{"compound": "V_N near the SiO2/Si3N4 interface", "system": "6.2 Å into the amorphous Si3N4 from interface 2, at a site bonded to 3 Si", "method": "HISS", "remark": "one site in one model; shallow levels aren't counted; a nearby site is lower; a lower state of another sort isn't counted; includes a wider rearrangement of the stack", "stable charge with the Fermi level at the VBM of amorphous Si3N4 [e]": 3, "stable charge with the Fermi level at the CBM of amorphous Si3N4 [e]": -4}